According to DFT-PBEsol, PbCd3Se2TeS in Fmm2 (remark: doubtful: the cell and its end members may not have kept one structure) has an energy of mixing from PbCd3Se2Te2 and PbCd3Se2S2 in the Pmm2 structure of -2.735 meV/atom.

According to WC, Cd6Pb2Se4TeS3 in Fmm2 (remark: doubtful: it includes the strain energy of another functional's geometry) has an energy of mixing from PbCd3Se2Te2 and PbCd3Se2S2 in the Pmm2 structure of 1.736 meV/atom.